1. Al3GaP2As2 in I4/mmm: MACE-MPA-0 (machine-learned potential) shear modulus (Hill average) 44.65 GPa, Young's modulus (Hill average) 115.6 GPa, energy of mixing from Al2PAs and Ga2PAs in the P4/mmm structure 10.17 meV/atom, Poisson's ratio (Hill average) 0.294, longitudinal speed of sound in a polycrystal 5.955 km/s, transverse speed of sound in a polycrystal 3.216 km/s
2. hexagonal Ca-Mg-In-Ga compound Ca3Mg3In2Ga in P-62m: PET-OMat-S (machine-learned potential) shear modulus (Hill average) 18.10 GPa, Young's modulus (Hill average) 46.42 GPa, elastic constant C11 60.91 GPa, elastic constant C12 20.75 GPa, elastic constant C13 31.55 GPa, elastic constant C33 36.67 GPa
3. orthorhombic Ta-W-Mo compound TaW2Mo in Imm2: EAM (force field) shear modulus (Hill average) 121.5 GPa, Young's modulus (Hill average) 315.4 GPa, Poisson's ratio (Hill average) 0.298, longitudinal speed of sound in a polycrystal 5.069 km/s, transverse speed of sound in a polycrystal 2.721 km/s, elastic Debye temperature 356.8 K
4. BeCd3HgS5 in P1: SevenNet-0 (machine-learned potential) shear modulus (Hill average) 19.01 GPa, Young's modulus (Hill average) 51.17 GPa, highest zone-centre vibration of the computed cell 471.1 cm⁻¹, energy of mixing from BeCd4S5 and BeHg4S5 in the I-4 structure 4.672 meV/atom, Poisson's ratio (Hill average) 0.346, longitudinal speed of sound in a polycrystal 4.012 km/s
5. orthorhombic Ti-Zn-Al compound Ti3ZnAl in Cmcm: PET-OMat-S (machine-learned potential) shear modulus (Hill average) 45.75 GPa, Young's modulus (Hill average) 119.9 GPa, Poisson's ratio (Hill average) 0.311, longitudinal speed of sound in a polycrystal 5.868 km/s, transverse speed of sound in a polycrystal 3.075 km/s, elastic Debye temperature 404.7 K
6. monoclinic In4Ga4Se7Te in Pm: SevenNet-0+D3(BJ) (machine-learned potential) shear modulus (Hill average) 13.02 GPa, Young's modulus (Hill average) 34.26 GPa, Poisson's ratio (Hill average) 0.316
7. monoclinic Zn5Cd3S2Se4Te2 in Cm: Stillinger-Weber (force field) shear modulus (Hill average) 32.43 GPa, Young's modulus (Hill average) 83.94 GPa, highest zone-centre vibration of the computed cell 406.4 cm⁻¹, energy of mixing from Cd4SSe2Te and Zn4SSe2Te in the Amm2 structure 16.82 meV/atom, Poisson's ratio (Hill average) 0.294, longitudinal speed of sound in a polycrystal 4.561 km/s
8. Ti2NiAl3 in P63/mmc: r2SCAN meta-GGA (remark: doubtful) shear modulus (Hill average) 101.5 GPa, Young's modulus (Hill average) 242.7 GPa, elastic constant C11 262.8 GPa, elastic constant C12 57.35 GPa, elastic constant C13 71.23 GPa, elastic constant C33 274.4 GPa
9. Ba3Mg3Au6Zn2Cd in C2: SevenNet-l3i5 (machine-learned potential) shear modulus (Hill average) 11.00 GPa, Young's modulus (Hill average) 30.33 GPa, highest zone-centre vibration of the computed cell 230.1 cm⁻¹, energy of mixing from BaMgAu2Zn and BaMgAu2Cd in the C2 structure 2.329 meV/atom, Poisson's ratio (Hill average) 0.378, longitudinal speed of sound in a polycrystal 2.609 km/s
10. hexagonal V4AuAsN2 in P-6m2: PET-MAD-S 1.6 (machine-learned potential) shear modulus (Hill average) 69.69 GPa, Young's modulus (Hill average) 185.2 GPa, elastic constant C11 234.9 GPa, elastic constant C12 116.6 GPa, elastic constant C13 165.7 GPa, elastic constant C33 300.8 GPa
11. rhombohedral scandium manganese zinc nitride Sc6MnZnN2 in R32: MACE-MPA-0 (machine-learned potential) shear modulus (Hill average) 44.09 GPa, Young's modulus (Hill average) 115.1 GPa, highest zone-centre vibration of the computed cell 391.4 cm⁻¹, Poisson's ratio (Hill average) 0.306, longitudinal speed of sound in a polycrystal 6.202 km/s, transverse speed of sound in a polycrystal 3.281 km/s
12. tetragonal Ir-Cu-Zn compound Ir2CuZn in P4mm: PET-OMAD-S (machine-learned potential) shear modulus (Hill average) 115.3 GPa, Young's modulus (Hill average) 291.4 GPa, elastic constant C11 433.0 GPa, elastic constant C12 101.6 GPa, elastic constant C13 149.5 GPa, elastic constant C33 237.7 GPa
13. Mn2Ge in P-62m: MACE-MPA-0 (machine-learned potential) (remark: doubtful: it relaxed to a cell whose proportions differ from the given one's by over 8%) shear modulus (Hill average) 50.16 GPa, Young's modulus (Hill average) 128.8 GPa, elastic constant C11 214.7 GPa, elastic constant C12 79.69 GPa, elastic constant C13 91.05 GPa, elastic constant C33 84.07 GPa
14. orthorhombic yttrium palladium arsenide YPdAs in Pnma: PET-OMAD-S (machine-learned potential) shear modulus (Hill average) 54.02 GPa, Young's modulus (Hill average) 139.3 GPa, Poisson's ratio (Hill average) 0.289, longitudinal speed of sound in a polycrystal 4.770 km/s, transverse speed of sound in a polycrystal 2.596 km/s, elastic Debye temperature 325.1 K
15. Sn5GeSe6 in C2/m: MACE-MPA-0 (machine-learned potential) shear modulus (Hill average) 20.16 GPa, Young's modulus (Hill average) 53.09 GPa, Poisson's ratio (Hill average) 0.317, longitudinal speed of sound in a polycrystal 3.573 km/s, transverse speed of sound in a polycrystal 1.850 km/s, elastic Debye temperature 206.1 K
16. orthorhombic calcium yttrium oxide CaY2O4 in Cmcm: r2SCAN meta-GGA shear modulus (Hill average) 54.34 GPa, Young's modulus (Hill average) 143.2 GPa, Poisson's ratio (Hill average) 0.317, longitudinal speed of sound in a polycrystal 6.550 km/s, transverse speed of sound in a polycrystal 3.388 km/s, elastic Debye temperature 467.1 K
17. CsBaTeF in P4/nmm: GGA-PBEsol shear modulus (Hill average) 12.12 GPa, Young's modulus (Hill average) 31.53 GPa, elastic constant C11 38.62 GPa, elastic constant C12 17.93 GPa, elastic constant C13 19.72 GPa, elastic constant C33 46.88 GPa
18. Zn2TiSnO6 in R3: optPBE-vdW shear modulus (Hill average) 76.84 GPa, Young's modulus (Hill average) 200.2 GPa, Poisson's ratio (Hill average) 0.303, longitudinal speed of sound in a polycrystal 6.832 km/s, transverse speed of sound in a polycrystal 3.632 km/s, elastic Debye temperature 539.9 K
19. hexagonal Hf2CBi in P63/mmc: SevenNet-0 (machine-learned potential) shear modulus (Hill average) 47.37 GPa, Young's modulus (Hill average) 125.5 GPa, elastic constant C11 206.0 GPa, elastic constant C12 88.73 GPa, elastic constant C13 78.76 GPa, elastic constant C33 172.2 GPa
20. Ba2Ag3In6 in P-62m: PET-OMAD-S (machine-learned potential) shear modulus (Hill average) 16.59 GPa, Young's modulus (Hill average) 44.32 GPa, elastic constant C11 71.26 GPa, elastic constant C12 36.86 GPa, elastic constant C13 32.79 GPa, elastic constant C33 59.75 GPa
21. Sc2ZrIn in I4/mmm: MACE-MPA-0 (machine-learned potential) shear modulus (Hill average) 35.66 GPa, Young's modulus (Hill average) 90.04 GPa, elastic constant C11 95.52 GPa, elastic constant C12 60.92 GPa, elastic constant C13 43.04 GPa, elastic constant C33 87.87 GPa
22. Zr2ZnIn in I4/mmm: PET-OMat-S (machine-learned potential) shear modulus (Hill average) 34.77 GPa, Young's modulus (Hill average) 92.59 GPa, elastic constant C11 129.8 GPa, elastic constant C12 54.60 GPa, elastic constant C13 85.46 GPa, elastic constant C33 117.6 GPa
23. monoclinic molybdenum tungsten nickel silicide MoWNi4Si6 in Pm: PET-OMat-S (machine-learned potential) shear modulus (Hill average) 93.26 GPa, Young's modulus (Hill average) 238.6 GPa, highest zone-centre vibration of the computed cell 438.6 cm⁻¹, energy of mixing from MoNi2Si3 and WNi2Si3 in the Pmc21 structure -0.359 meV/atom, Poisson's ratio (Hill average) 0.279, longitudinal speed of sound in a polycrystal 6.476 km/s
24. trigonal strontium magnesium zinc fluoride SrMgZnF6 in P312: BEEF-vdW shear modulus (Hill average) 28.49 GPa, Young's modulus (Hill average) 74.47 GPa, highest zone-centre vibration of the computed cell 422.1 cm⁻¹, Poisson's ratio (Hill average) 0.307, longitudinal speed of sound in a polycrystal 5.306 km/s, transverse speed of sound in a polycrystal 2.801 km/s
25. monoclinic MgHg5SeTe5 in Cm: GGA-PBEsol shear modulus (Hill average) 13.54 GPa, Young's modulus (Hill average) 36.67 GPa, Poisson's ratio (Hill average) 0.354
26. rhombohedral barium strontium thallium iodide BaSrTl2I6 in R3: r2SCAN meta-GGA shear modulus (Hill average) 3.46 GPa, Young's modulus (Hill average) 9.62 GPa, elastic constant C11 20.20 GPa, elastic constant C12 14.42 GPa, elastic constant C13 12.72 GPa, elastic constant C33 15.65 GPa
27. orthorhombic barium gallium selenide Ba2GaSe in Cmcm: PET-OMAD-S (machine-learned potential) shear modulus (Hill average) 14.51 GPa, Young's modulus (Hill average) 37.34 GPa, Poisson's ratio (Hill average) 0.287, longitudinal speed of sound in a polycrystal 3.136 km/s, transverse speed of sound in a polycrystal 1.715 km/s, elastic Debye temperature 173.0 K
28. trigonal KGaPH in P3m1: HISS shear modulus (Hill average) 29.29 GPa, Young's modulus (Hill average) 71.42 GPa, elastic constant C11 117.3 GPa, elastic constant C12 29.55 GPa, elastic constant C13 19.65 GPa, elastic constant C33 47.65 GPa
29. triclinic ZnAl2SeTe3 in P1: MACE-MPA-0 (machine-learned potential) shear modulus (Hill average) 19.81 GPa, Young's modulus (Hill average) 50.08 GPa, Poisson's ratio (Hill average) 0.264
30. monoclinic LiCu2TaSeS3 in Cm: GGA-PBEsol shear modulus (Hill average) 14.20 GPa, Young's modulus (Hill average) 35.94 GPa, highest zone-centre vibration of the computed cell 428.0 cm⁻¹, energy of mixing from LiCu2TaSe4 and LiCu2TaS4 in the P-42m structure -2.517 meV/atom, Poisson's ratio (Hill average) 0.265, longitudinal speed of sound in a polycrystal 3.147 km/s
31. monoclinic zirconium titanium tantalum nitride Zr3Ti2TaN6 in C2/m: PET-OMAD-S (machine-learned potential) shear modulus (Hill average) 124.6 GPa, Young's modulus (Hill average) 320.9 GPa, Poisson's ratio (Hill average) 0.287, longitudinal speed of sound in a polycrystal 7.146 km/s, transverse speed of sound in a polycrystal 3.902 km/s, elastic Debye temperature 587.5 K
32. orthorhombic Pd-Ag-Bi compound Pd6Ag5Bi in Cmmm: PET-OMat-S (machine-learned potential) shear modulus (Hill average) 34.61 GPa, Young's modulus (Hill average) 94.42 GPa, Poisson's ratio (Hill average) 0.364, longitudinal speed of sound in a polycrystal 3.798 km/s, transverse speed of sound in a polycrystal 1.756 km/s, elastic Debye temperature 228.6 K